Q: What does RPBE on rescaled r2SCAN geometries give for a pair of substitutional Cl and F atoms on the Cu sublattice of cubic Cu (copper) (Fm-3m, no. 225) (108-atom host supercell) (remark: not checked against measurements; the two sharing one site, which wasn't tried, may be lower; only an order of magnitude, with no vibrational entropy)?
A: The log₁₀ K_eq for the pairing reaction X + Y ⇌ XY at 100 °C (dilute limit, concentrations normalized per host atom) is 8.9 and the log₁₀ K_eq for the pairing reaction X + Y ⇌ XY at 400 °C (dilute limit, concentrations normalized per host atom) is 4.8.

Q: What does PBEsol on rescaled r2SCAN geometries give for the N–N interstitial–interstitial complex in cubic Al (aluminium) (Fm-3m, no. 225) (108-atom host supercell) (remark: not checked against measurements; takes r2SCAN's k-mesh correction, which is too large for this functional; the interaction reaches far, so further shells and periodic images may matter; only an order of magnitude, with no vibrational entropy)?
A: The log₁₀ K_eq for the pairing reaction X + Y ⇌ XY at 100 °C (dilute limit, concentrations normalized per host atom) is 4.7 and the log₁₀ K_eq for the pairing reaction X + Y ⇌ XY at 400 °C (dilute limit, concentrations normalized per host atom) is 2.9.